Relaxed structures from a DFT study of P at the coincidence interface of Ru(0001) with N-terminated WC-type TaN(0001)

They can include metastable forms and reference structures, such as a clean host or a free molecule. Learned potentials proposed many of the starting structures, and made any amorphous part.

A periodic cell (N52PRu95Ta39), relaxed in r2SCAN with the first 42 atoms held:
187
Lattice="10.8172 0 0 -5.4086 9.368 0 -5.4086 3.1227 22.3276" pbc="T T T"
Ta 5.382 3.135 19.034
Ta -2.513 3.827 19.01
Ta 0.411 4.533 19.034
Ta 3.305 5.283 19.022
Ta -4.585 6.02 19.01
Ta -1.65 6.718 19.01
Ta 1.244 7.453 19.029
Ta -6.669 8.159 19.029
Ta -3.723 8.896 19.034
Ta -0.824 9.621 19.022
Ta -8.732 10.321 19.029
Ta -5.82 11.028 19.022
Ta -2.916 11.767 19.061
N -2.916 5.522 20.111
N -0.888 3.342 20.158
N -5.817 4.856 20.158
N -0.02 6.228 20.165
N -4.975 7.676 20.165
N -2.042 8.367 20.158
N -9.161 12.029 20.165
N 2.049 4.13 20.273
N 2.893 6.957 20.268
N 0.831 9.142 20.268
N -7.063 9.834 20.268
N -4.194 10.517 20.273
N -1.194 11.285 20.273
Ru 2.553 5.537 21.945
Ru -0.228 10.146 21.945
Ru -5.663 10.25 21.945
Ru 3.923 3.107 22.012
Ru 1.165 3.283 22.012
Ru -6.988 7.843 22.005
Ru 1.131 7.888 22.005
Ru -8.298 10.202 22.005
Ru -3.017 10.175 22.012
Ru -4.207 3.129 22.051
Ru -1.509 3.239 22.06
Ru -5.596 5.445 22.06
Ru -2.916 5.522 22.095
Ru -0.198 5.599 22.051
Ru -4.342 7.836 22.051
Ru -1.642 7.881 22.06
Ru -2.915 5.522 1.744
Ru -0.22 0.83 1.79
Ru 2.486 0.839 1.8
Ru 5.209 0.835 1.791
Ru 7.915 0.834 1.755
Ru -1.561 3.18 1.751
Ru 1.146 3.186 1.8
Ru 3.849 3.174 1.8
Ru 6.575 3.17 1.757
Ru -0.214 5.548 1.758
Ru 2.49 5.534 1.79
Ru 5.197 5.52 1.751
Ru -4.289 7.848 1.757
Ru -1.564 7.867 1.751
Ru 1.138 7.877 1.754
Ru 3.836 7.855 1.755
Ru -0.202 2.397 3.902
Ru 2.493 2.398 3.929
Ru 5.197 2.398 3.905
Ru 7.911 2.395 3.9
Ru -1.557 4.741 3.868
Ru 1.143 4.739 3.905
Ru 3.84 4.734 3.903
Ru 6.549 4.736 3.868
Ru -2.918 7.087 3.869
Ru -0.211 7.091 3.901
Ru 2.487 7.085 3.91
Ru 5.191 7.078 3.901
Ru -4.266 9.426 3.905
Ru -1.564 9.434 3.903
Ru 1.147 9.43 3.91
Ru 3.85 9.418 3.911
Ru -1.56 3.179 6.036
Ru 6.556 3.179 6.039
Ru -2.914 5.523 6.022
Ru -0.211 5.526 6.039
Ru 5.197 5.521 6.036
Ru -4.27 7.861 6.039
Ru -1.562 7.867 6.035
Ru 1.14 3.187 6.071
Ru 3.853 3.179 6.071
Ru 2.493 5.533 6.061
Ru 1.144 7.868 6.053
Ru 3.842 7.865 6.054
Ru -5.627 10.201 6.061
Ru -2.918 10.201 6.071
Ru -0.201 10.202 6.061
Ru 2.496 10.202 6.054
Ru -1.587 4.75 8.121
Ru 6.572 4.759 8.122
Ru -2.909 7.057 8.12
Ru -0.212 2.39 8.18
Ru 2.494 2.399 8.2
Ru 5.202 2.386 8.183
Ru 7.907 2.392 8.165
Ru 3.841 4.748 8.181
Ru 1.152 4.751 8.184
Ru -0.207 7.089 8.165
Ru 2.494 7.089 8.209
Ru 5.191 7.083 8.165
Ru -4.28 9.428 8.184
Ru -1.553 9.427 8.181
Ru 1.147 9.422 8.209
Ru 3.842 9.422 8.209
Ru 3.893 3.114 10.228
Ru -1.494 3.243 10.218
Ru 6.619 3.162 10.227
Ru 1.179 3.252 10.229
Ru 5.22 5.432 10.219
Ru -0.23 5.588 10.228
Ru -4.315 7.813 10.228
Ru -1.651 7.89 10.218
Ru -2.993 10.2 10.228
Ru 2.525 5.478 10.33
Ru 3.874 7.803 10.299
Ru 1.076 7.871 10.299
Ru -0.264 10.201 10.332
Ru -5.596 10.256 10.331
Ru 2.535 10.258 10.299
P -2.915 5.524 10.375
N 4.191 1.925 12.013
N 2.055 4.106 12.013
N 2.9 6.953 11.979
N 0.825 9.139 11.979
N -7.063 9.843 11.98
N -4.176 10.535 12.012
N 7.065 2.685 12.112
N -0.911 3.351 12.128
N 5.018 4.87 12.128
N -2.916 5.522 12.112
N -0.04 6.217 12.111
N -4.956 7.665 12.111
N -2.037 8.344 12.127
Ta 2.492 2.399 13.221
Ta 5.391 3.13 13.248
Ta 0.411 4.544 13.248
Ta 3.313 5.283 13.246
Ta 1.243 7.449 13.233
Ta -6.665 8.16 13.233
Ta -3.733 8.892 13.247
Ta -0.828 9.614 13.246
Ta 2.083 10.325 13.234
Ta -5.824 11.036 13.247
Ta -2.511 3.832 13.304
Ta -4.583 6.016 13.303
Ta -1.655 6.718 13.304
N -3.756 2.63 14.742
N -0.831 3.342 14.748
N 2.072 4.072 14.723
N 4.971 4.807 14.747
N 0.009 6.241 14.742
N 2.902 6.964 14.709
N -5.002 7.695 14.741
N -2.071 8.417 14.747
N 0.833 9.13 14.709
N -7.075 9.84 14.71
N -4.155 10.566 14.722
N -1.257 11.295 14.723
N -2.916 5.522 14.757
Ta 2.492 2.399 16.139
Ta 5.397 3.122 16.141
Ta -2.501 3.834 16.144
Ta 0.414 4.553 16.141
Ta 3.317 5.281 16.137
Ta -4.586 6.007 16.144
Ta -1.662 6.725 16.144
Ta 1.246 7.445 16.134
Ta -6.663 8.165 16.134
Ta -3.743 8.891 16.14
Ta -0.833 9.612 16.137
Ta 2.077 10.324 16.134
Ta -5.824 11.041 16.137
N -3.752 2.633 17.539
N -0.831 3.34 17.537
N 4.97 4.807 17.536
N -2.916 5.522 17.525
N 0.004 6.243 17.539
N -5 7.69 17.539
N -2.069 8.418 17.536
N 2.07 4.071 17.559
N 2.898 6.964 17.555
N 0.834 9.133 17.555
N -7.073 9.836 17.555
N -4.152 10.565 17.559
N -1.257 11.297 17.559

A periodic cell (N52PRu95Ta39), relaxed in r2SCAN with the first 42 atoms held:
187
Lattice="10.8172 0 0 -5.4086 9.368 0 -5.4086 3.1227 22.3276" pbc="T T T"
Ta 5.382 3.135 19.034
Ta -2.513 3.827 19.01
Ta 0.411 4.533 19.034
Ta 3.305 5.283 19.022
Ta -4.585 6.02 19.01
Ta -1.65 6.718 19.01
Ta 1.244 7.453 19.029
Ta -6.669 8.159 19.029
Ta -3.723 8.896 19.034
Ta -0.824 9.621 19.022
Ta -8.732 10.321 19.029
Ta -5.82 11.028 19.022
Ta -2.916 11.767 19.061
N -2.916 5.522 20.111
N -0.888 3.342 20.158
N -5.817 4.856 20.158
N -0.02 6.228 20.165
N -4.975 7.676 20.165
N -2.042 8.367 20.158
N -9.161 12.029 20.165
N 2.049 4.13 20.273
N 2.893 6.957 20.268
N 0.831 9.142 20.268
N -7.063 9.834 20.268
N -4.194 10.517 20.273
N -1.194 11.285 20.273
Ru 2.553 5.537 21.945
Ru -0.228 10.146 21.945
Ru -5.663 10.25 21.945
Ru 3.923 3.107 22.012
Ru 1.165 3.283 22.012
Ru -6.988 7.843 22.005
Ru 1.131 7.888 22.005
Ru -8.298 10.202 22.005
Ru -3.017 10.175 22.012
Ru -4.207 3.129 22.051
Ru -1.509 3.239 22.06
Ru -5.596 5.445 22.06
Ru -2.916 5.522 22.095
Ru -0.198 5.599 22.051
Ru -4.342 7.836 22.051
Ru -1.642 7.881 22.06
Ru -2.917 5.518 1.734
Ru 3.83 7.847 1.748
Ru -0.221 0.825 1.788
Ru 2.485 0.832 1.801
Ru 5.207 0.83 1.792
Ru 7.913 0.825 1.753
Ru -1.561 3.175 1.752
Ru 1.143 3.18 1.8
Ru 3.848 3.167 1.799
Ru 6.571 3.163 1.757
Ru -0.216 5.542 1.762
Ru 2.488 5.529 1.787
Ru 5.195 5.512 1.761
Ru -4.288 7.842 1.757
Ru -1.569 7.859 1.755
Ru 1.138 7.87 1.754
Ru -0.207 2.385 3.902
Ru 2.487 2.384 3.927
Ru 5.192 2.386 3.917
Ru 7.91 2.381 3.883
Ru -1.56 4.73 3.866
Ru 1.135 4.727 3.905
Ru 3.834 4.723 3.904
Ru 6.548 4.724 3.866
Ru -2.924 7.071 3.881
Ru -0.215 7.08 3.892
Ru 2.483 7.07 3.922
Ru 5.184 7.064 3.888
Ru -4.271 9.412 3.903
Ru -1.569 9.418 3.903
Ru 1.143 9.417 3.908
Ru 3.846 9.404 3.903
Ru -1.571 3.164 6.045
Ru 6.553 3.155 6.032
Ru -2.921 5.503 6.022
Ru -0.219 5.508 6.047
Ru 5.192 5.5 6.044
Ru -4.277 7.841 6.034
Ru -1.574 7.841 6.047
Ru 3.833 7.846 6.045
Ru 2.489 10.178 6.043
Ru 1.13 3.168 6.071
Ru 3.844 3.154 6.058
Ru 2.486 5.508 6.062
Ru 1.136 7.847 6.053
Ru -5.634 10.186 6.061
Ru -2.925 10.175 6.064
Ru -0.212 10.18 6.058
Ru -1.574 4.721 8.144
Ru 6.524 4.714 8.118
Ru 5.173 7.046 8.139
Ru -2.938 7.053 8.148
Ru -0.223 2.374 8.193
Ru 2.474 2.36 8.183
Ru 5.201 2.353 8.175
Ru 7.896 2.354 8.153
Ru 1.143 4.727 8.199
Ru 3.854 4.736 8.171
Ru -0.216 7.06 8.171
Ru 2.483 7.059 8.2
Ru -4.296 9.405 8.174
Ru -1.565 9.395 8.189
Ru 1.131 9.395 8.198
Ru 3.839 9.402 8.185
Ru 3.857 3.037 10.21
Ru 6.615 3.095 10.213
Ru -1.523 3.224 10.23
Ru 1.193 3.211 10.234
Ru -2.965 5.505 10.197
Ru -0.222 5.569 10.233
Ru -4.368 7.792 10.202
Ru -1.671 7.86 10.239
Ru -3.031 10.145 10.225
Ru 2.553 5.464 10.344
Ru 3.849 7.79 10.285
Ru 1.078 7.851 10.29
Ru -5.621 10.234 10.346
Ru -0.262 10.182 10.341
Ru 2.549 10.179 10.279
P 5.186 5.084 10.355
N 4.202 1.953 12.026
N 2.066 4.128 12.018
N 2.92 6.961 11.981
N 0.831 9.15 11.971
N -7.054 9.88 11.994
N -4.169 10.554 12.014
N 7.021 2.697 12.131
N -0.883 3.365 12.119
N 5.048 4.949 12.096
N -0.002 6.22 12.106
N -4.929 7.674 12.115
N -2.048 8.386 12.121
N -2.951 5.562 12.171
Ta 2.503 2.424 13.22
Ta 1.262 7.466 13.234
Ta -6.655 8.184 13.232
Ta 2.08 10.338 13.236
Ta 5.39 3.144 13.28
Ta -2.511 3.851 13.256
Ta 0.421 4.555 13.257
Ta 3.317 5.302 13.256
Ta -4.574 6.044 13.33
Ta -1.64 6.73 13.255
Ta -3.731 8.921 13.255
Ta -0.819 9.636 13.25
Ta -5.818 11.05 13.255
N -3.752 2.645 14.742
N -0.833 3.355 14.744
N 2.074 4.085 14.726
N 4.977 4.822 14.747
N 0.009 6.252 14.736
N 2.907 6.979 14.709
N -4.996 7.72 14.747
N -2.064 8.429 14.742
N 0.84 9.142 14.709
N -7.072 9.853 14.711
N -4.151 10.581 14.727
N -1.251 11.306 14.729
N -2.901 5.531 14.766
Ta 2.495 2.409 16.143
Ta 5.401 3.132 16.146
Ta -2.497 3.844 16.14
Ta 0.416 4.564 16.141
Ta 3.321 5.291 16.139
Ta -1.657 6.735 16.139
Ta 1.249 7.454 16.133
Ta -6.659 8.176 16.136
Ta -3.739 8.902 16.142
Ta -0.829 9.62 16.138
Ta 2.08 10.334 16.135
Ta -5.822 11.051 16.138
Ta -4.58 6.017 16.15
N -3.749 2.639 17.539
N -0.831 3.347 17.536
N 4.971 4.814 17.538
N -2.911 5.528 17.524
N 0.005 6.249 17.538
N -4.997 7.697 17.542
N -2.066 8.422 17.536
N 2.072 4.077 17.559
N 2.9 6.97 17.555
N 0.837 9.138 17.555
N -7.071 9.842 17.556
N -4.15 10.572 17.56
N -1.256 11.302 17.56

A periodic cell (N52PRu95Ta39), relaxed in r2SCAN with the first 42 atoms held:
187
Lattice="10.8172 0 0 -5.4086 9.368 0 -5.4086 3.1227 22.3276" pbc="T T T"
Ta 5.382 3.135 19.034
Ta -2.513 3.827 19.01
Ta 0.411 4.533 19.034
Ta 3.305 5.283 19.022
Ta -4.585 6.02 19.01
Ta -1.65 6.718 19.01
Ta 1.244 7.453 19.029
Ta -6.669 8.159 19.029
Ta -3.723 8.896 19.034
Ta -0.824 9.621 19.022
Ta -8.732 10.321 19.029
Ta -5.82 11.028 19.022
Ta -2.916 11.767 19.061
N -2.916 5.522 20.111
N -0.888 3.342 20.158
N -5.817 4.856 20.158
N -0.02 6.228 20.165
N -4.975 7.676 20.165
N -2.042 8.367 20.158
N -9.161 12.029 20.165
N 2.049 4.13 20.273
N 2.893 6.957 20.268
N 0.831 9.142 20.268
N -7.063 9.834 20.268
N -4.194 10.517 20.273
N -1.194 11.285 20.273
Ru 2.553 5.537 21.945
Ru -0.228 10.146 21.945
Ru -5.663 10.25 21.945
Ru 3.923 3.107 22.012
Ru 1.165 3.283 22.012
Ru -6.988 7.843 22.005
Ru 1.131 7.888 22.005
Ru -8.298 10.202 22.005
Ru -3.017 10.175 22.012
Ru -4.207 3.129 22.051
Ru -1.509 3.239 22.06
Ru -5.596 5.445 22.06
Ru -2.916 5.522 22.095
Ru -0.198 5.599 22.051
Ru -4.342 7.836 22.051
Ru -1.642 7.881 22.06
Ru -2.916 5.528 1.736
Ru -0.223 0.834 1.791
Ru 2.485 0.843 1.798
Ru 5.207 0.839 1.787
Ru 7.917 0.837 1.756
Ru -1.559 3.187 1.756
Ru 1.146 3.193 1.799
Ru 3.847 3.179 1.8
Ru 6.572 3.176 1.758
Ru 2.49 5.537 1.786
Ru 5.196 5.523 1.752
Ru -0.214 5.554 1.76
Ru -4.29 7.855 1.764
Ru -1.568 7.871 1.753
Ru 1.142 7.885 1.758
Ru 3.834 7.863 1.756
Ru -0.203 2.409 3.896
Ru 2.494 2.409 3.933
Ru 5.196 2.41 3.9
Ru 7.911 2.406 3.879
Ru 3.838 4.747 3.908
Ru 6.547 4.748 3.866
Ru -1.559 4.757 3.866
Ru 1.143 4.752 3.903
Ru -2.923 7.099 3.868
Ru -0.212 7.106 3.883
Ru 2.487 7.096 3.905
Ru 5.188 7.086 3.882
Ru -4.27 9.434 3.905
Ru -1.57 9.444 3.903
Ru 1.143 9.443 3.904
Ru 3.848 9.429 3.93
Ru 5.191 0.858 6.047
Ru -1.554 3.214 6.024
Ru 6.549 3.204 6.029
Ru -2.917 5.54 6.017
Ru 5.201 5.544 6.047
Ru -0.211 5.551 6.035
Ru -4.273 7.879 6.05
Ru -1.569 7.878 6.037
Ru 1.14 7.879 6.041
Ru -0.221 0.854 6.052
Ru 7.913 0.852 6.057
Ru 1.141 3.206 6.063
Ru 3.856 3.197 6.067
Ru 2.494 5.552 6.063
Ru 3.833 7.881 6.052
Ru -2.928 10.212 6.071
Ru 7.918 2.464 8.113
Ru -1.554 4.769 8.139
Ru 6.557 4.751 8.141
Ru -2.922 7.097 8.147
P 3.864 9.401 8.081
Ru -0.209 2.428 8.181
Ru 2.501 2.422 8.19
Ru 5.217 2.398 8.194
Ru 1.154 4.774 8.192
Ru 3.849 4.765 8.195
Ru -0.199 7.112 8.161
Ru 2.485 7.106 8.216
Ru 5.191 7.117 8.192
Ru -4.307 9.439 8.213
Ru -1.556 9.444 8.187
Ru 1.111 9.423 8.159
Ru 2.74 10.15 10.037
Ru 3.896 3.123 10.225
Ru 6.67 3.104 10.223
Ru -1.479 3.255 10.223
Ru 1.206 3.263 10.222
Ru 5.234 5.417 10.237
Ru -2.906 5.525 10.19
Ru -0.202 5.633 10.22
Ru -4.316 7.837 10.248
Ru -1.644 7.907 10.221
Ru -2.958 10.238 10.209
Ru 2.533 5.493 10.329
Ru 1.106 7.94 10.284
Ru -0.276 10.206 10.348
Ru 3.86 7.787 10.399
Ru -5.541 10.316 10.444
N 4.198 1.906 12.019
N 2.055 4.087 12.021
N 2.935 6.918 12.011
N 0.818 9.119 11.993
N -7.03 9.813 11.954
N -4.185 10.513 12.025
N 7.022 2.646 12.114
N -0.878 3.351 12.13
N 5.008 4.829 12.128
N -0.013 6.174 12.121
N -4.967 7.674 12.12
N -2.047 8.345 12.13
N -2.913 5.511 12.163
Ta 2.494 2.382 13.221
Ta 1.251 7.434 13.233
Ta 2.081 10.298 13.218
Ta 5.381 3.114 13.271
Ta -2.519 3.804 13.252
Ta 0.422 4.521 13.267
Ta 3.312 5.261 13.26
Ta -4.581 6.003 13.27
Ta -1.648 6.701 13.268
Ta -6.666 8.152 13.258
Ta -3.732 8.879 13.262
Ta -0.825 9.601 13.252
Ta -5.83 11.021 13.261
N -3.754 2.621 14.738
N -0.838 3.33 14.747
N 2.073 4.057 14.732
N 0.006 6.229 14.741
N 2.902 6.952 14.72
N -4.997 7.681 14.745
N -2.069 8.401 14.747
N 0.838 9.119 14.711
N -7.078 9.829 14.709
N -4.157 10.553 14.729
N -1.259 11.281 14.728
N 4.975 4.798 14.75
N -2.916 5.509 14.757
Ta 2.492 2.389 16.143
Ta 5.398 3.113 16.144
Ta -2.502 3.826 16.137
Ta 0.413 4.545 16.144
Ta 3.318 5.272 16.142
Ta -4.584 5.997 16.142
Ta -1.662 6.715 16.14
Ta 1.246 7.436 16.135
Ta -6.663 8.156 16.14
Ta -3.743 8.88 16.144
Ta -0.832 9.601 16.138
Ta 2.077 10.317 16.13
Ta -5.826 11.033 16.141
N -3.751 2.628 17.538
N -0.834 3.336 17.536
N 4.971 4.802 17.537
N -2.916 5.516 17.521
N 0.003 6.237 17.539
N -4.999 7.684 17.54
N -2.069 8.411 17.536
N 2.07 4.065 17.561
N 2.898 6.959 17.557
N 0.835 9.128 17.554
N -7.074 9.832 17.556
N -4.152 10.56 17.561
N -1.258 11.291 17.561

A periodic cell (N52PRu96Ta39), relaxed in r2SCAN with the first 42 atoms held:
188
Lattice="10.8172 0 0 -5.4086 9.368 0 -5.4086 3.1227 22.3276" pbc="T T T"
Ta 5.382 3.135 19.034
Ta -2.513 3.827 19.01
Ta 0.411 4.533 19.034
Ta 3.305 5.283 19.022
Ta -4.585 6.02 19.01
Ta -1.65 6.718 19.01
Ta 1.244 7.453 19.029
Ta -6.669 8.159 19.029
Ta -3.723 8.896 19.034
Ta -0.824 9.621 19.022
Ta -8.732 10.321 19.029
Ta -5.82 11.028 19.022
Ta -2.916 11.767 19.061
N -2.916 5.522 20.111
N -0.888 3.342 20.158
N -5.817 4.856 20.158
N -0.02 6.228 20.165
N -4.975 7.676 20.165
N -2.042 8.367 20.158
N -9.161 12.029 20.165
N 2.049 4.13 20.273
N 2.893 6.957 20.268
N 0.831 9.142 20.268
N -7.063 9.834 20.268
N -4.194 10.517 20.273
N -1.194 11.285 20.273
Ru 2.553 5.537 21.945
Ru -0.228 10.146 21.945
Ru -5.663 10.25 21.945
Ru 3.923 3.107 22.012
Ru 1.165 3.283 22.012
Ru -6.988 7.843 22.005
Ru 1.131 7.888 22.005
Ru -8.298 10.202 22.005
Ru -3.017 10.175 22.012
Ru -4.207 3.129 22.051
Ru -1.509 3.239 22.06
Ru -5.596 5.445 22.06
Ru -2.916 5.522 22.095
Ru -0.198 5.599 22.051
Ru -4.342 7.836 22.051
Ru -1.642 7.881 22.06
Ru 7.917 0.827 1.74
Ru -1.559 3.174 1.744
Ru 6.576 3.165 1.747
Ru -2.918 5.516 1.726
Ru -0.217 5.543 1.748
Ru 5.198 5.512 1.742
Ru -4.29 7.842 1.746
Ru -1.57 7.859 1.742
Ru 1.138 7.875 1.733
Ru 3.834 7.851 1.741
Ru -0.223 0.826 1.777
Ru 2.486 0.83 1.788
Ru 5.21 0.831 1.772
Ru 1.146 3.181 1.791
Ru 3.851 3.168 1.787
Ru 2.488 5.53 1.777
Ru -1.569 4.722 3.848
Ru 6.547 4.724 3.848
Ru -2.923 7.072 3.847
Ru -0.202 2.387 3.885
Ru 2.497 2.386 3.903
Ru 5.21 2.382 3.878
Ru 7.914 2.382 3.866
Ru 1.136 4.733 3.885
Ru 3.841 4.726 3.869
Ru -0.215 7.095 3.86
Ru 2.484 7.086 3.88
Ru 5.186 7.063 3.862
Ru -4.281 9.406 3.879
Ru -1.555 9.414 3.873
Ru 1.145 9.419 3.882
Ru 3.849 9.407 3.888
Ru -1.557 3.164 6.026
Ru 1.144 3.168 6.015
Ru 3.896 3.179 5.994
Ru 6.565 3.162 6.018
Ru -2.927 5.498 6.006
Ru -0.268 5.531 5.962
Ru 2.521 5.531 5.989
Ru 5.186 5.492 6.017
Ru -4.286 7.832 6.021
Ru -1.572 7.843 6.015
Ru 3.838 7.849 6.025
Ru 1.134 7.854 6.01
Ru -2.932 10.12 5.966
Ru -5.621 10.182 6.034
Ru -0.203 10.179 6.029
Ru 2.484 10.181 6.025
Ru 2.63 2.247 7.992
Ru 1.097 4.906 8.012
Ru -0.187 2.382 8.143
Ru 7.907 2.361 8.132
Ru -1.577 4.726 8.112
Ru 6.537 4.711 8.129
Ru 5.17 7.038 8.136
Ru -2.93 7.054 8.131
Ru -0.238 7.074 8.142
Ru -4.291 9.384 8.144
Ru 3.832 9.4 8.15
Ru 5.234 2.357 8.163
Ru 3.826 4.713 8.155
Ru 2.486 7.071 8.164
Ru -1.571 9.383 8.169
Ru 1.126 9.391 8.179
P 1.712 3.474 9.481
Ru 3.909 3.034 10.249
Ru 6.642 3.107 10.201
Ru -1.583 3.21 10.153
Ru 5.192 5.389 10.213
Ru -2.923 5.491 10.174
Ru -0.262 5.584 10.22
Ru -4.382 7.791 10.185
Ru 3.81 7.776 10.231
Ru -1.676 7.878 10.229
Ru -5.711 10.074 10.21
Ru -3.076 10.16 10.208
Ru 1.069 7.838 10.266
Ru -0.252 10.162 10.318
Ru 2.528 10.191 10.258
Ru 2.523 5.494 10.389
Ru 0.754 2.946 11.306
N 4.177 1.967 12.047
N 2.92 6.981 12.005
N 0.818 9.15 11.968
N -7.053 9.882 12.023
N 7.015 2.691 12.127
N 4.998 4.875 12.136
N -0.011 6.197 12.131
N -4.928 7.729 12.118
N -2.034 8.376 12.134
N -4.058 10.541 12.096
N -0.966 3.35 12.167
N 2.119 4.202 12.156
N -2.904 5.525 12.16
Ta 1.253 7.469 13.241
Ta -6.657 8.19 13.241
Ta 2.075 10.333 13.243
Ta 2.524 2.419 13.328
Ta 5.381 3.15 13.278
Ta -2.556 3.844 13.295
Ta 0.413 4.586 13.347
Ta 3.345 5.34 13.293
Ta -4.571 6.04 13.267
Ta -1.648 6.727 13.275
Ta -3.708 8.886 13.28
Ta -0.814 9.635 13.256
Ta -5.859 11.01 13.328
N 2.907 6.988 14.73
N 0.835 9.14 14.715
N -7.087 9.841 14.743
N -3.76 2.648 14.757
N -0.837 3.345 14.782
N 2.067 4.09 14.792
N 4.977 4.829 14.765
N -2.921 5.53 14.767
N 0.002 6.264 14.765
N -4.987 7.704 14.752
N -2.068 8.42 14.758
N -4.155 10.579 14.771
N -1.242 11.304 14.758
Ta -4.583 6.017 16.146
Ta -1.664 6.735 16.149
Ta 1.247 7.458 16.143
Ta -6.66 8.172 16.144
Ta -0.829 9.617 16.146
Ta 2.073 10.333 16.144
Ta 2.497 2.407 16.177
Ta 5.402 3.134 16.156
Ta -2.501 3.843 16.153
Ta 0.411 4.567 16.174
Ta 3.319 5.293 16.16
Ta -3.74 8.898 16.156
Ta -5.827 11.046 16.163
N -3.751 2.638 17.545
N -0.836 3.346 17.547
N 4.974 4.815 17.543
N -2.916 5.53 17.527
N 0.002 6.254 17.547
N -4.998 7.694 17.544
N -2.066 8.422 17.541
N 2.072 4.077 17.575
N 2.899 6.973 17.562
N 0.835 9.138 17.559
N -7.076 9.839 17.562
N -4.151 10.567 17.572
N -1.252 11.3 17.57
